DFT results

r2SCAN run on zinc-blende GaP in F-43m, Sb on Ga's site, neutral (remark: its structure depends on the supercell's size) finished: off-centre shift of antimony relative to the lattice site = 0.29 Å